Ag8PbMg25In6Te40 in P-4 by r2SCAN+rVV10 -> calculated density 4.63 g/cm^3, energy relative to competing phases 34 meV per atom, cohesive energy per atom 3.10 eV atom⁻¹
Mg2Co5SiB2(211) surface in P4/mbm, treated as non-magnetic by r2SCAN -> E_surf 2.57 J/m^2
Be2AsBr in I-42d by r2SCAN -> calculated density 3.83 g/cm^3, energy relative to competing phases 121 meV per atom, cohesive energy per atom 3.38 eV atom⁻¹
Th7Ge2S6 in Fm-3m by r2SCAN -> shear elastic modulus 46 GPa, E 118 GPa
GdCuMg2Mo6O16 in P3m1 by r2SCAN+U -> K_0 175 GPa
BaZrAs2 in R-3m by r2SCAN -> net magnetic moment μ 0.00 Bohr magnetons per atom
BaBeTe2 in I-42d, start: HSE06 by G₀W₀@HSE06 (with r2SCAN's spin-orbit coupling added) -> minimum direct G0W0 band gap with spin-orbit coupling (HSE06 starting point) 2.26 eV, minimum direct gap minus fundamental gap (G0W0 on HSE06, with spin-orbit coupling) 0.00 eV
Ba14Ag14Sb13N in P3 by HSEsol -> ΔE_f -0.83 eV atom⁻¹
SrY2Te4 in Pnma by r2SCAN+rVV10 -> calculated density 5.40 g/cm^3, energy relative to competing phases -3 meV per atom, cohesive energy per atom 4.74 eV atom⁻¹
Tm2RuAl in P4/mmm by r2SCAN -> V/N 20.5 Å3/atom
Zr3Al(221) surface in Pm-3n by r2SCAN -> E_vac − E_F 3.58 eV
MgZnSi2O6 in R3 by r2SCAN -> K_0 254 GPa
Co4SnS8(100) surface in F-43m, treated as non-magnetic by r2SCAN -> E_surf 0.36 J/m^2
Ti2B2O7 in C2/c by r2SCAN -> ΔE_f -2.89 eV atom⁻¹
Sr3U2N6 in C2/m by r2SCAN -> K_0 106 GPa
AlSeF7 in P-1 by rev-vdW-DF2 -> net magnetic moment μ 0.00 Bohr magnetons per atom